Crystal	Symmetry	Theory	Result
GaIn₄AgSe₈	P4̄2m, tetragonal	r2SCAN and r2SCAN+rVV10	ordinary refractive index 2.681; refractive index for light polarized along the c axis 2.676
SrGe3S4	Pm	r2SCAN	index of refraction (polarization at polar angle 12° from z, azimuth 180° from x) 2.895; index of refraction (polarization at polar angle 78° from z, azimuth 0° from x) 3.093; refractive index n_b (E ∥ b) 3.346